Computed values

According to the RPA on formation and cohesion (on r²SCAN's orbitals), monoclinic O₇Sc₅ (C2/m) has a ΔEf^RPA of -3.66 eV per atom and a RPA cohesive energy of 6.73 eV per atom.

According to the RPA on formation and cohesion (on r²SCAN's orbitals), B2 CoFe (Pm3̄m) (remark: from ferromagnetic hcp Co) has a ΔEf^RPA of -0.11 eV per atom.

At the the RPA on formation and cohesion (on r²SCAN's orbitals) level, orthorhombic Al₂NiY (Cmcm) shows a ΔEf^RPA of -0.67 eV per atom and a RPA cohesive energy of 4.42 eV per atom.

At the the RPA on formation and cohesion (on r²SCAN's orbitals) level, NiBe (Pm-3m) shows a ΔEf^RPA of -0.43 eV per atom and a RPA cohesive energy of 4.15 eV per atom.